Calculated properties

Crystal  Symmetry  Case  Method  Remark  Result
CaIn2SiO6  Cc  P = 2 GPa  PET-OMat-S (machine-learned potential)  -  volume per atom 13 Å3/atom
Sr4TiCoO8  Cmmm  at 8 GPa  GGA-PBEsol  -  density of states within about 0.4 eV of the Fermi energy 0.320 states/eV per atom; electron spin polarization in an energy window around EF -70.20 %; largest local spin magnetic moment μ_spin 0.682 Bohr magnetons
Li2CdSTe  P3m1  +1.5% (0001) biaxial strain  WC  -  average electron effective mass 0.16 mₑ
LuCu2Si  Cmcm  -  PET-OMAD-S (machine-learned potential)  without LO-TO splitting  highest phonon wavenumber at q = 0 (without LO–TO splitting) 333 cm-1